Within r²SCAN, Y3In (space group P63/mmc) is found to have a site-projected magnetic moment of Y of 0.38 μ_B and a site-projected magnetic moment of In of -0.10 μ_B.
Within r²SCAN, EuFeOSe (space group P4/nmm) is found to have a site-projected magnetic moment of Eu of 6.18 μ_B, a site-projected magnetic moment of Fe of -3.17 μ_B, a site-projected magnetic moment of O of -0.10 μ_B and a site-projected magnetic moment of Se of -0.13 μ_B.